Simulation summary

r2SCAN on r2SCAN+rVV10 geometries predicts that a surface Ga atom (bonded to 4 O, and to N of the adsorbate; 2.0 Å below the adsorbate-free surface's top heavy atom) beside intact adsorbed Hf(NMe2)4 on bare amorphous InGaZnO4 (coverage 0.86 per nm²) (remark: one small patch, and a learned potential made the glass; partly dissociated, with a bond stretched by over 18%) has a ground-state partial charge on Ga from Bader analysis of 1.90 e and a Bader atomic charge q(Ga) in the core-hole final state, hole charge counted of 2.26 e.
scalar-relativistic r2SCAN gives the scandium–nickel neutral-atom pair in isolation (lowest electronic state found, positive when Ni carries the partial positive charge) a dipole moment at R = 0.5 Å of -2.00 D, a dipole moment at R = 0.6 Å of -1.51 D, a dipole moment at R = 0.7 Å of -3.07 D, a dipole moment at R = 0.8 Å of -3.82 D, a dipole moment at R = 0.9 Å of -4.29 D and a dipole moment at R = 1 Å of -4.54 D.
transition-state theory on optB88-vdW//r2SCAN+rVV10 predicts that the reaction O-H* + HfCp2Me2 → O-Hf(C5H5)Me2* + CpH (HfCp2Me2 = bis(cyclopentadienyl)dimethylhafnium) at a full inhibitor layer of trimethoxy(propyl)silane (bound by Si(nPr)(OMe)3 + H* → SiC5H13O2* + CH4O; 2.5 per nm²), less one molecule per cell, on a-HfO2 with a surface OH coverage of 6.7 per nm² (surface cell area 1.19 nm², p = 10 Pa) (remark: not checked against measurements; from a constrained structure, not a true saddle; one patch of a glass that a learned potential made; with estimated vibrations) has a base-10 logarithm of the unimolecular rate constant from the adsorbed state in s⁻¹ at 250 °C of -14.9.
PBEsol on r2SCAN geometries gives one impact of a neutral 5 eV O atom on clean (0001) surface of ruthenium (perpendicular incidence, nominal impact point 0.1 Å from the topmost Ru, incidence axis 0.10 Å from Ru in the top layer and 1.48 Å from Ru 2.0 Å below that layer, T_s = 0 K, evaluated at the projectile's force maximum) (remark: not checked against measurements; one trajectory, not a mean) a potential energy with respect to the substrate at rest and the projectile at infinite separation of 3.50 eV.
r²SCAN gives a complex of C at the Si position and Ga at the Si position in alpha-quartz silica (#154) (charge 0, C1 symmetry, atom: the defect's C, with 3 O as neighbours) an on-site force constant along the stiffest axis (all other atoms fixed) of 85.0 eV/Å², a middle eigenvalue of the on-site force-constant matrix with all other atoms held fixed of 62.0 eV/Å² and a minimum principal value of the onsite force-constant tensor Φ_ii (all other atoms clamped) of 19.9 eV/Å².
RPBE//rev-vdW-DF2 predicts that the (211) surface of NbAl3 (niobium trialuminide) (#139) (outer planes as cut: Nb/Al/Al/Al at depths of 0.0/0.4/0.8/1.3 Å, axes: 3.8 × 3.8 × 8.6 Å) (remark: not checked against measurements) has an E_vac − E_F of 3.52 eV.
r²SCAN predicts that N interstitial at the (111) CTB in Ir (iridium) (#225) has a nitrogen Bader net charge at the most energetically favourable site within the fault of -0.93 e, a shortest interatomic distance from N at its lowest-energy position in the fault of 1.906 angstrom, a nitrogen Bader net charge away from the fault (bulk-like site) of -0.94 e, a N nearest-neighbour distance far from the fault plane of 1.905 angstrom and a relaxation volume far from the fault of 10.6 Å^3.
ωB97M-V/C-PCM//B3LYP-D4 predicts that the aqueous cleavage of the Si-Si bond of Si(BH3⁻)(SiH3)(OH)-SiH3 (a cluster model of silicon with boron) by OH⁻ (3 further explicit waters, etchant at 1 mol/L, associative path) (remark: this method missed its lab check; the change with temperature is unreliable; continuum solvation is poor at so high a charge) has a log₁₀(k_TST/s⁻¹) per bond (80 °C, [etchant] = 1 M) of 0.8.